MACE-MPA-0 (machine-learned potential) run on magnesium titanium carbide (MgTi2C) [R3m] finished: bulk modulus = 107 GPa
PET-OMAD-S (machine-learned potential) run on ZnMg3Si2O8 [R-3m] finished: bulk modulus = 183 GPa
r2SCAN run on scandium indium aluminum nitride (Sc3In2AlN6) [P2/m] finished: bulk modulus = 207 GPa
PBEsol run on cesium lutetium oxide (CsLuO2) [P63/mmc] finished: bulk modulus = 92 GPa
PET-OMAD-S (machine-learned potential) run on Sc4GaN5 [Immm] finished: bulk modulus = 196 GPa
rev-vdW-DF2 run on strontium magnesium sulfide (Sr2MgS3) [P-3m1] finished: bulk modulus = 58 GPa
r2SCAN run on indium aluminum selenide (InAlSe3) [R3c] finished: bulk modulus = 73 GPa
PBEsol run on magnesium lead tin telluride (MgPb2SnTe4) [P2/m] finished: bulk modulus = 46 GPa
LDA run on AgLiTeBr6 [R3] finished: bulk modulus = 31 GPa
SevenNet-0 (machine-learned potential) run on Cu2CaSiS4 [I-42m] finished: bulk modulus = 60 GPa
PBEsol run on nickel gallium germanide (Ni3Ga2Ge) [P-3m1] finished: bulk modulus = 169 GPa
PBEsol run on LuScSi [I4/mmm] finished: bulk modulus = 81 GPa
MACE-MPA-0 (machine-learned potential) run on CaPt3Al2 intermetallic [P6/mmm] finished: bulk modulus = 124 GPa
PET-OMat-S (machine-learned potential) run on AgZnIn2 [Amm2] finished: bulk modulus = 44 GPa
HSE06 run on zinc metasilicate (ZnSiO3) [R3c] finished: bulk modulus = 263 GPa [experimental value: ZnSiO3 (ilmenite): bulk modulus = 216 GPa (K' assumed 4, static compression XRD)]
PBEsol run on InPO2 [R-3m] finished: bulk modulus = 130 GPa
PET-MAD-S 1.6 (machine-learned potential) run on SrPtZn2Ga intermetallic [Imm2] finished: bulk modulus = 68 GPa
PBEsol run on Mg2AlBiO6 [R3] finished: bulk modulus = 148 GPa
PET-MAD-S 1.6 (machine-learned potential) run on TaSi2CGe2 [Imm2] finished: bulk modulus = 110 GPa
PBEsol run on Co4Sb4TeSe3 [R3] finished: bulk modulus = 120 GPa
PET-OMAD-S (machine-learned potential) run on Mg2Cd2SeTe3 [R3m] finished: bulk modulus = 39 GPa
PBEsol run on potassium gold chloride (KAuCl2) [P63/mmc] finished: bulk modulus = 11 GPa
PET-OMAD-S (machine-learned potential) run on InGa2Al2Sb5 [I-4m2] finished: bulk modulus = 47 GPa
rVV10 run on HfS2BrCl [P1] finished: bulk modulus = 25 GPa
r2SCAN run on NiCo2Ga3 intermetallic [P4/mmm] finished: bulk modulus = 192 GPa
rVV10 run on Al2InGaTe2SeS [Cm] finished: bulk modulus = 26 GPa
GAM run on ScPtCoIn [F-43m] finished: bulk modulus = 114 GPa
PET-MAD-S 1.6 (machine-learned potential) run on Sc3As2S [Immm] finished: bulk modulus = 85 GPa
r2SCAN run on strontium beryllium nitride (SrBe2N2) [I4/mcm] finished: bulk modulus = 113 GPa
MACE-MPA-0 (machine-learned potential) run on hafnium titanium oxide (HfTi2O) [Cmmm] finished: bulk modulus = 175 GPa
PBEsol run on SrPdZn intermetallic [P-6m2] finished: bulk modulus = 55 GPa
MACE-MPA-0 (machine-learned potential) run on Al4P3As [R-3m] finished: bulk modulus = 94 GPa